{"formula": "fully H-covered Si(110) (one terminal H per top Si)", "case": "surface Si atom (bonded to 4 Si; 1.9 Å below the surface's top heavy atom; one of 12 alike)", "xc": "PBEsol ΔSCF on r2SCAN+rVV10 geometries", "Si 2p3/2 XPS binding energy on the vacuum scale with single-line experimental calibration [eV]": 104.07, "Si 2p3/2 binding energy shift relative to the substrate peak [eV]": 0.04}
{"formula": "a-SiO₂ with a surface OH coverage of 4.1 per nm²", "case": "reaction O-[C3H9Si]* + HfCp(OMe)3 → O-Hf(C5H5)(OMe)2* + [C3H9Si]OMe (HfCp(OMe)3 = (cyclopentadienyl)trimethoxohafnium) at a full inhibitor layer of (dimethylamino)trimethylsilane (bound by SiMe3(NMe2) + H* → SiC3H9* + C2H7N; 2.8 per nm²), less one molecule per cell,, 1.45 nm² supercell, gas pressure 10 Pa", "xc": "transition-state theory on optB88-vdW//r2SCAN+rVV10", "remark": "not checked against measurements; an unconfirmed saddle; one patch of a glass that a learned potential made; the slab has a lower form; with estimated vibrations", "log10 of the forward rate constant from the adsorbed state (s⁻¹) at 250 °C": -8.3}
{"formula": "tetragonal HfO₂ in P42/nmc with Al at 6.25% and Si at 3.12% of the cation sites and O vacancies at 1.56% of the O sites for charge neutrality", "case": "σ = 0, single SQS configuration, Hf₂₉Al₂SiO₆₃", "xc": "r2SCAN+rVV10", "remark": "not checked against measurements; the tetragonal cell is distorted, and is tetragonal only on average", "smallest pseudocubic lattice constant [Å]": 5.023, "intermediate-length cell edge in the pseudocubic setting [Å]": 5.045, "largest pseudocubic lattice parameter [Å]": 5.175}
{"formula": "Y-substituted polar orthorhombic Hf₀.₅Zr₀.₅O₂ with Y on 6.25% of cation sites and 1.56% of the O sites vacant to compensate it", "case": "ε = -1% (biaxial), (001) film, Hf₁₅Zr₁₅Y₂O₆₃ SQS supercell, uniform P reversal, spacer and polar layers trading places", "xc": "r2SCAN+rVV10", "remark": "this method missed its lab check; real films switch at far lower fields", "Ec,int from the path's maximum slope, forward direction [MV/cm]": 10.8, "intrinsic coercive field for backward switching, from the steepest slope of the energy path [MV/cm]": 8.3}
{"formula": "bare Au(100) following bromine adsorption, 17.8 × 10¹⁴ cm⁻² Br added", "case": "reaction Br(g) → Br(surface), simulation cell with a 1.34 nm² cross-section parallel to the surface", "xc": "RPBE//r2SCAN+rVV10", "remark": "r2SCAN+rVV10 missed its lab check; a rebuilt layer, which a real surface needn't reach", "mean ΔE_rxn from zero up to this coverage [eV]": -1.32}
{"formula": "Σ43 (335)[1-10] symmetric tilt grain boundary in rock-salt HfN", "xc": "PBEsol + spin-orbit coupling + Landauer transport", "remark": "the same calculation in r2SCAN missed its lab check on pure metals' clean boundaries", "area-normalized resistance [fΩ m²]": 2.30, "average reflection probability R [%]": 72.6, "areal Landauer conductance [×10¹⁵ S/m²]": 0.3155}
{"formula": "gaseous IrHF3", "case": "name: trifluorohydridoiridium", "xc": "ωB97M-V//ωB97X-D3(BJ)", "remark": "spin-contaminated", "iridium 5d content of the orbital vacated by vertical electron removal [%]": 63, "fluorine 2p content of the orbital vacated by vertical electron removal [%]": 31, "RMS radius of the orbital vacated by vertical ionization [Å]": 1.4}
{"formula": "gaseous Ta(SiCl3)Cl4", "xc": "ωB97X-D3(BJ)", "dipole moment μ [D]": 0.52}
{"formula": "Rh(Me-amd) adsorbed on Si-terminated MnP-type RhSi(011) (axes b < a < c)", "case": "Me-amd: N,N'-dimethylacetamidinate", "xc": "rev-vdW-DF2", "remark": "this method missed its lab check", "ΔE_form (ref. Rh(s), CH₄(g), NH₃(g), H₂(g)) [eV]": 3.01}
{"formula": "a 2-atom Mo cluster on graphene", "case": "lowest form found, unreacted with the surface", "xc": "r2SCAN+rVV10", "remark": "this method missed its lab check", "Eb/n relative to isolated adatoms (positive = attractive) [eV]": 1.28, "ΔE for detaching one adatom to infinite separation on the surface [eV]": 2.56, "energy per atom relative to the bulk metal [eV]": 4.42, "Eb = (E_slab + n E_atom − E_cluster/slab)/n [eV]": 1.57}
{"formula": "Ni single atom + V_S(top) in free-standing 1H-WS₂ monolayer", "case": "adsorbed from below", "xc": "r2SCAN+rVV10", "remark": "this method missed its lab check", "signed height from the midplane of the layer, positive above [Å]": -2.50}
{"formula": "unsupported 6-cation-layer Hf₀.₅Zr₀.₅O₂ (010) slab cleaved from the monoclinic P21/c phase", "case": "ordering: alternating Hf/Zr planes, biaxial strain: +1.5%, adsorbates: none", "xc": "r2SCAN+rVV10", "remark": "not checked against measurements; the k-mesh can miss a band edge", "electron affinity (EA) based on the bulk conduction band edge, averaged over the top and bottom surfaces [eV]": 3.85}
{"formula": "amorphous In-Zn mixed oxide with a molar In-to-Zn ratio of 2:1", "case": "In atom (bonded to 6 O; 3.56 Å from the defect) at an O vacancy (charge 0; the missing O was bonded to 3 In; nearest metals In at 1.6 Å, In at 2.0 Å, In at 2.3 Å, In at 3.6 Å and In at 3.6 Å)", "xc": "r²SCAN", "remark": "not checked against measurements; a learned potential made the glass; it may ionize in a larger cell; with the core hole its sign may differ", "In 1s BE shift (initial state only) vs. mean In BE of the defect-free film [eV]": -0.28, "change in the atom's initial-state In 1s binding energy on introducing the defect [eV]": 0.03}
{"formula": "ZrAu₄", "sg": "Pnma", "case": "crystal structure from r2SCAN, cell edges b, a, c in order of increasing length", "xc": "r2SCAN + spin-orbit coupling", "⟨vF⟩ [×10⁵ m/s]": 5.37}
{"formula": "the gas-phase reaction Hf(NMe2)3 → Hf(NMe2)2 + NMe2", "xc": "PBE0-D3(BJ)", "reactant Hf-N distance to the leaving group [Å]": 2.024, "total Wiberg-Mayer bond order to the dissociating ligand": 1.01, "relaxed force constant of the cleaved bond, before cleavage [N/m]": 302, "net charge on the dissociating ligand in the undissociated reactant from Bader analysis [e]": -0.62, "vertical electronic dissociation energy (unrelaxed fragments) [kJ/mol]": 380}
{"formula": "InGaZnO₄", "sg": "P2/m", "case": "Fe incorporated on the Ga sublattice, cation-ordered cell, M = 4 μB at charge +1, M = 5 μB at charge 0", "xc": "r²SCAN", "remark": "such barriers missed their lab check, and real ones can be far lower", "classical e⁻ capture barrier (CCD curve crossing, q_initial = +1) [eV]": 0.03}
{"formula": "ZnO", "sg": "P6₃mc", "case": "wurtzite, (10-10)[0001] shear, all other stress components relaxed", "xc": "r²SCAN", "remark": "past the first instability in r2SCAN", "deformation energy (31.5% strain in shear) [meV per atom]": 137.6, "deformation energy (32.6% strain in shear) [meV per atom]": 145.6, "deformation energy (35% strain in shear) [meV per atom]": 163.8}
{"formula": "reaction of Br₂ with GaCl₂(NH₂)(H₂O) in water to give NH₂Br and GaBrCl₂(H₂O)", "case": "1 mol dm⁻³ in pure water, undissociated forms, no explicit solvent", "xc": "DLPNO-CCSD(T)/CBS//B3LYP-D4 plus ωB97M-V/SMD solvation", "remark": "checked against only a few measurements", "change in Gibbs energy on reaction at 25 °C [kJ/mol]": 37.7}
{"formula": "cleavage of adsorbed cyclo[CH(SiH₃)CHCHCHCH] into adsorbed cyclopentadienyl and adsorbed SiH₃ on the mixed Ni/Si-terminated NiSi(111) surface", "xc": "optB88-vdW//rev-vdW-DF2", "remark": "not checked against measurements", "surface reaction energy ΔE, each adsorbate in its own cell [eV]": -0.79}
{"formula": "Nb substituting for one Si atom in the top layer of the Co/Si-terminated CoSi(100) surface", "xc": "RPBE on rescaled rev-vdW-DF2 geometries", "remark": "the same calculation in rev-vdW-DF2 missed its lab check on pure metals; the clean slab may be magnetic", "substitution energy E_sub (Nb on the Si site, elemental solid reference states) [eV]": 0.99}
{"formula": "the gas-phase ion-pair formation e⁻ + TaCl3Br → TaCl3⁺ + Br⁻ + e⁻", "xc": "ωB97M-V//ωB97X-D3(BJ)", "remark": "not checked against measurements", "thermodynamic threshold energy at 0 K [eV]": 7.98}
{"formula": "reaction CH3C(CH2)CH2* → tmm* + H* on Mo/N-terminated β-Mo2N(001)", "case": "tmm: trimethylenemethane", "xc": "rev-vdW-DF2", "r(C···H) of the scissile bond in the transition structure [Å]": 1.56, "ν_imag of the transition state (magnitude, slab frozen) [1/cm]": 905, "net Bader charge of the adsorbate at the transition state [e]": -0.90, "ZPE correction to the forward barrier [eV]": -0.17}
{"formula": "unsupported 2-cation-layer HfO₂ (111) slab cleaved from the centrosymmetric orthorhombic Pbcn phase", "case": "clean slab, indexed to a 4.9 × 5.7 × 5.2 Å bulk cell", "xc": "one-shot HSE06 on r2SCAN+rVV10 orbitals and geometries", "remark": "not checked against measurements", "surface formation energy (mean of both faces) [J/m^2]": 1.33, "energy with respect to the bulk monoclinic (P21/c) phase [meV per cation]": 1066.5, "parent-crystal ΔE vs. bulk monoclinic (P21/c) [meV per cation]": 65.4}
{"formula": "surface reaction MoOCl₄(ads) + B(ads) → MoOCl₃(ads) + BCl(ads) on Mo(110) bearing 23.2 preadsorbed B per nm²", "case": "1.12 nm² of surface per periodic cell", "xc": "harmonic transition-state theory on rev-vdW-DF2", "remark": "this method missed its lab check on clean surfaces' barriers; an adsorbed state may be short-lived; the barrier may be too high, as the path starts above the reactants' lowest state; DFT didn't follow the whole path", "lg(kf/s⁻¹) at 200 °C, site-normalised, unit coverages": 0.7, "lg(kf/s⁻¹) at 300 °C, site-normalised, unit coverages": 2.6, "lg(kf/s⁻¹) at 400 °C, site-normalised, unit coverages": 4.0}